low-density a-InGaZnO4 (ρ = 5.24 g/cm³), In atom (neighbours O at 2.05, 2.10, 2.14, 2.16 and 2.58 Å; nearest metal Zn at 3.07 Å; 2.85 Å from the defect) at an O vacancy holding two H (charge +1; as one H on metal and a hydroxyl; the missing O was bonded to 1 In, 1 Ga and 1 Zn; nearest metals Ga at 1.7 Å, Zn at 2.0 Å, Zn at 2.9 Å, In at 3.0 Å and In at 3.6 Å); LAK on r2SCAN geometries (remark: a learned potential made the glass); spin-up minus spin-down s-electron count in the atomic PAW sphere: 0.010 electrons; atomic p spin population (PAW sphere): 0.001 electrons; d contribution to the atomic spin moment inside the PAW sphere: 0.000 electrons